Formula  Case  Theory  Remark  Surface stress along the cell's 2.96 Å edge (positive if tensile) [N/m]  Surface stress perpendicular to the cell's 2.96 Å edge (positive if tensile) [N/m]  Magnitude of the shear surface stress along the cell's 2.96 Å edge [N/m]
unsupported MgO(110) film (NaCl structure, Fm-3m, 7 cation layers)  before adsorption  r²SCAN+rVV10  not checked against measurements  -4.76  6.92  0.00